First-principles data

With r2SCAN, we obtain for Mg on Hf's site next to S on O's site in monoclinic HfO2 [P21/c] (charge 0, on the O site with 3 Hf at 2.04 to 2.14 Å) (remark: such values missed their lab check) an initial-state O 1s binding-energy shift from the perfect crystal (one atom 3.2 Å from the defect's centre, the highest in value of 3 sorts there) of 0.12 eV, an initial-state O 1s binding-energy shift from the perfect crystal (one atom 3.3 Å from the defect's centre) of 0.26 eV, an initial-state O 1s binding-energy shift from the perfect crystal (one atom 3.4 Å from the defect's centre) of 0.00 eV, an initial-state O 1s binding-energy shift from the perfect crystal (one atom 3.6 Å from the defect's centre) of -0.40 eV, an initial-state O 1s binding-energy shift from the perfect crystal (one atom 3.8 Å from the defect's centre) of -0.08 eV and an initial-state O 1s binding-energy shift from the perfect crystal (one atom 4.7 Å from the defect's centre) of 0.32 eV.
Calculations on a Ge atom occupying a La lattice site complexed with an O vacancy (Ge_La–V_O) in A-type La2O3 (charge -1, on the O site with 4 La at 2.37 to 2.45 Å) with r2SCAN (remark: such values missed their lab check) yield an initial-state O 1s binding-energy shift from the perfect crystal (one atom 3.6 Å from the defect's centre) of 0.03 eV, an initial-state O 1s binding-energy shift from the perfect crystal (one atom 4.1 Å from the defect's centre) of -0.13 eV and an initial-state O 1s binding-energy shift from the perfect crystal (one atom 4.4 Å from the defect's centre) of -0.41 eV.
Calculations on a N atom occupying an O lattice site complexed with a Sc atom occupying a Hf lattice site (N_O–Sc_Hf) in HfZrO4 [Pc] (polar orthorhombic phase, Hf and Zr in alternate (001) planes, charge 0, on the O site with 2 Hf at 2.04 to 2.13 Å and 1 Zr at 2.17 Å) with r2SCAN (remark: such values missed their lab check) yield an initial-state O 1s binding-energy shift from the perfect crystal (one atom 1.4 Å from the defect's centre) of 1.54 eV, an initial-state O 1s binding-energy shift from the perfect crystal (one atom 2.2 Å from the defect's centre) of -0.21 eV, an initial-state O 1s binding-energy shift from the perfect crystal (one atom 2.4 Å from the defect's centre) of -0.26 eV, an initial-state O 1s binding-energy shift from the perfect crystal (one atom 2.6 Å from the defect's centre) of -0.06 eV, an initial-state O 1s binding-energy shift from the perfect crystal (one atom 2.9 Å from the defect's centre) of -0.13 eV and an initial-state O 1s binding-energy shift from the perfect crystal (one atom 3.1 Å from the defect's centre, the lower in value of 2 sorts there) of -0.16 eV.
With r2SCAN, we obtain for Mg on Ga's site next to S on O's site in β-Ga2O3 [C2/m] (charge +3, on the O site with 3 Ga at 1.84 to 1.94 Å and the Ga site with 6 O at 1.94 to 2.07 Å) (remark: such values missed their lab check) an initial-state O 1s binding-energy shift from the perfect crystal (one atom 1.8 Å from the defect's centre) of 3.02 eV, an initial-state O 1s binding-energy shift from the perfect crystal (one atom 2.3 Å from the defect's centre) of 0.75 eV, an initial-state O 1s binding-energy shift from the perfect crystal (one atom 2.4 Å from the defect's centre) of 0.39 eV, an initial-state O 1s binding-energy shift from the perfect crystal (one atom 2.5 Å from the defect's centre, the lower in value of 2 sorts there) of 0.86 eV, an initial-state O 1s binding-energy shift from the perfect crystal (one atom 2.5 Å from the defect's centre, the higher in value of 2 sorts there) of 3.37 eV and an initial-state O 1s binding-energy shift from the perfect crystal (one atom 3.1 Å from the defect's centre, the lower in value of 2 sorts there) of 0.89 eV.
With r2SCAN, we obtain for a Bi atom occupying an Y lattice site (Bi_Y) in bixbyite Y2O3 (charge 0, on the Y site with 6 O at 2.28 Å) (remark: such values missed their lab check) an initial-state O 1s binding-energy shift from the perfect crystal (mean over 6 atoms 2.4 Å from the defect's centre) of 0.20 eV.